Calculated properties

A-La2O3, Y-vacancy pair (Y_La–V_O), in its lowest form at each charge by DD-r2SCAN (remark: not checked against measurements) -> relaxation volume for q = +2, EF at the VBM -3.2 Å^3, relaxation volume ΔV_rel of the +2 charge state, Fermi energy at the conduction band edge -2.3 Å^3, rate of change of the formation energy with equibiaxial tensile strain in (001), charge +2, Fermi level at the top of the valence band 132 meV/%, strain coefficient of the formation energy for uniaxial stress along [100], tension positive, charge state q = +2, EF = VBM 25 meV/%
GaP, Cu substitutional on Ga, charge -1, spin 1/2, about C1 symmetry, nucleus: P with 4 Ga at 2.36 to 2.38 Å, 5.89 Å from the atom with the most spin, mean of 2 alike by DD-PBE0 on HSE06 geometries -> N↑ − N↓ in the atom's Voronoi cell 0.027 electrons